## ZnO (P63mc) with Mn on 6.25% of the Zn sites (2.6×10²¹ cm⁻³), periodic array of neutral dopants, at the undoped r2SCAN lattice, no spin-orbit coupling
HSE06 on r2SCAN geometries results
remark: not checked against measurements
dopant scattering potential for electrons (rms matrix element times cell volume, between states 0.60 Å⁻¹ apart and 1.05 eV from the band edge): 21 eV Å³

## shorted capacitor of monoclinic (P21/c) Hf0.5Zr0.5O2 (001) between O-ended IrO2(100) electrodes, 8 cation planes thick, ordered alloy, clamped to the polar phase's lattice, twofold axis a along the polar phase's long axis, rutile IrO2 strained to fit the film, abrupt single-domain model
RPBE on r2SCAN+rVV10 geometries results
remark: not checked against measurements
out-of-plane electric field in the film (magnitude): 1.3 MV/cm

## HfN (space group No. 225), Ge diffusing by the vacancy mechanism, replacing hafnium, with a hafnium-site vacancy as its partner
PBEsol on r2SCAN geometries results
remark: the same calculation in r2SCAN missed its lab check
activation energy of diffusion at a fixed vacancy concentration: 3.34 eV

## aqueous [CuF4(H2O)2]⁻, octahedral, triplet
B3LYP-D4/C-PCM with no outer waters results
O-H bond length of the most positive H: 0.973 Å
zero-point energy: 148.9 kJ/mol
coordination number of Cu: 6